First-principles data

Crystal & Case & Theory & Remark & Result \\
\hline
tetragonal-phase ZrO2 with space group P42/nmc & film constrained in plane to the (011) net of the polar phase, biaxially strained by -3%, in its own energetically favored orientation & DFT (PBEsol) & not checked against measurements & theoretical band gap 3.97 eV \\
Hf0.5Zr0.5O2 (Pca2₁) doped with Si at 6.25% of the cation sublattice & film orientation (001), biaxial strain -3%, one Hf15Zr15Si2O64 SQS, switching path: uniform, via tetragonal & HSE06 on r²SCAN+rVV10 geometries & - & theoretical band gap (at the transition state) 5.91 eV \\
calcium and titanium co-doped AlN, rocksalt phase, at 12.5% and 12.5% of the cation sites, respectively & zero external stress, random alloy modelled by one Al36Ca6Ti6N48 SQS & DFT (LDA) & the same calculation in HSE06 missed its lab check & theoretical band gap (counting any defect levels) 0.82 eV \\
magnesium- and hafnium-codoped wurtzite GaN, with 25% and 25% of cation sites occupied, respectively & zero external stress, random alloy modelled by one Ga24Mg12Hf12N48 SQS & hybrid DFT (HSE06) & this method missed its lab check & theoretical band gap (counting any defect levels) 2.86 eV \\